DFT results

Ra3BiO [Pm-3m]
functional: r2SCAN+rVV10
calculated density: 8.56 g cm⁻³
E_compound − E_competing phases: 77 meV atom⁻¹
cohesive energy per atom: 3.62 eV/atom
density of states at the Fermi level: 0.52 per eV per atom